According to r²SCAN, AlIn4NAs3Sb (space group Cm) (remark: doubtful: the cell and its end members may not have kept one structure) has an energy of mixing from Al5NAs3Sb and In5NAs3Sb in the Cm structure of 42.47 meV/atom.